crystal & space group & theory & result \\
\hline
CaBaF$_{4}$ & No. 36 & r2SCAN, for one domain at 0 K & abs(d$_{33}$) 20.8 pC/N \\
AgLa$_{3}$SiS$_{7}$ & No. 173 & r2SCAN, for one domain at 0 K & abs(d$_{33}$) 7.2 pC/N \\
ZnNaP & No. 194 & a symmetry test for piezoelectricity & abs(d$_{33}$) 0.0 pC/N; largest squared coupling factor of the longitudinal thickness mode 0.0 %; piezoelectric charge coefficient d$_{33}$ along the direction of its maximum 0.0 pC/N; highest longitudinal piezoelectric stress constant 0.00 C/m²; g$_{33}$,max 0 mV m/N; hydrostatic piezoelectric charge coefficient 0.0 pC/N \\
MgCa$_{2}$N$_{2}$ & No. 36 & r2SCAN+rVV10, for one domain at 0 K & abs(d$_{33}$) 5.5 pC/N \\
BaGa12O19 & P63mc & r2SCAN, for one domain at 0 K & abs(d$_{33}$) 4.2 pC/N \\
Li2HgOCl2 & Cmc21 & r2SCAN+rVV10, for one domain at 0 K & abs(d$_{33}$) 23.0 pC/N \\
HgRb$_{6}$S$_{4}$ & No. 186 & r2SCAN+rVV10, for one domain at 0 K & abs(d$_{33}$) 29.1 pC/N \\
LiKBr$_{2}$ & No. 36 & r2SCAN, for one domain at 0 K & abs(d$_{33}$) 10.4 pC/N \\